First-principles data

| Formula | Symmetry | Case | Functional | Result |
|---|---|---|---|---|
| Bi₃SbS₂TeSe₃ | #8 | free-standing 2D crystal, layer number N = 1 | PBEsol+D3 | theoretical E_gap 0.8 eV |
| Au₂K₆Si₅Ge₃ | #6 | - | optB88-vdW | theoretical E_gap 0.8 eV |
| rock-salt ScN | Fm-3m | (110) surface, 8.0 Å film | SevenNet-l3i5 (machine-learned potential) | surface energy σ 2.6 J m-2 |
| bismuth(III) telluride | - | Vac(Te)⁰ (6-fold site) in a sheet, 35-atom simulation cell | DFT-PBE | conduction band minimum below the vacuum level 4.2 eV |